| Formula | Symmetry | System | Theory | Remark | Substitution energy E_sub [eV] |
|---|---|---|---|---|---|
| Pb₄SnS₃Se₂ | Cm, no. 8 | phosphorus dopant on a selenium site (P_Se) (next to 6 Pb), 1 out of 6 | HSE | - | 1.95 |
| Ba₂ZnAl₇ | P4̄m2, no. 115 | strontium dopant on a barium site (Sr_Ba), 1 out of 8 | r2SCAN+D3(BJ)+SOC | - | 0.04 |
| BaCu₂GeSe₄ | P3₁21, no. 152 | mercury dopant on a copper site (Hg_Cu), 1 out of 6 | HSE | doubtful: it includes the strain energy of another functional's geometry | 1.42 |
| RhCoCuAl₃ | C2, no. 5 | gold dopant on a rhodium site (Au_Rh), 1 out of 4 | vdW-DF-cx | doubtful: it includes the strain energy of another functional's geometry | 1.61 |
| vacancy-ordered double perovskite rubidium hafnium chloride | Fm3̄m, no. 225 | tellurium dopant on a hafnium site (Te_Hf), 1 out of 4 | MACE-MPA-0 (machine-learned potential) | - | 6.37 |
| discandium carbide | P3̄m1, no. 164 | niobium dopant on a scandium site (Nb_Sc), 1 out of 18 | HSE | - | 0.43 |
| anti-ReO3 copper(I) nitride | - | arsenic dopant on a copper site (As_Cu), 1 out of 24 | r2SCAN+D3(BJ) | - | 2.31 |
| Na₂SiTeO₆ | R3, no. 146 | vanadium dopant on a tellurium site, 1 out of 4 | r2SCAN+D3(BJ) | - | -2.19 |
| BaTl₂S₂ | R3̄m, no. 166 | indium dopant on a thallium site (In_Tl), 1 out of 14 | rVV10 | - | 0.03 |
| GeBi4STe6 | P-3m1 | Br substituting for Te (site 3 of 3), 1 in 18 | SCAN | doubtful: it includes the strain energy of another functional's geometry | -0.24 |
| ordered Ga₀.₃₇₅Al₀.₆₂₅As₀.₈₇₅Sb₀.₁₂₅ | Cm, no. 8 | tin dopant on a gallium site (Sn_Ga) (site 2 of 3), 1 out of 6 | r²SCAN | doubtful | 1.66 |
| In₆P₅As | Pm, no. 6 | silicon dopant on a phosphorus site (Si_P) (site 2 of 5), 1 out of 10 | TPSS | doubtful: it includes the strain energy of another functional's geometry | 1.70 |
| ordered Sn₀.₂Ge₀.₈ | I4₁/a, no. 88 | gallium dopant on a tin site (Ga_Sn), 1 out of 6 | PET-MAD-S 1.6 (machine-learned potential) | - | -0.39 |
| Ti₂RuZn | P4/mmm, no. 123 | aluminum dopant on a zinc site (Al_Zn), 1 out of 8 | OFR2 | doubtful: it includes the strain energy of another functional's geometry | -0.27 |
| wolframite-type MgWO4 | P2/c | As substituting for O (next to 1 W), 1 in 16 | GGA-PBEsol | - | 7.35 |
| MgSc2Au | P4/mmm | Ag substituting for Mg, 1 in 8 | PET-OMat-S (machine-learned potential) | - | -0.46 |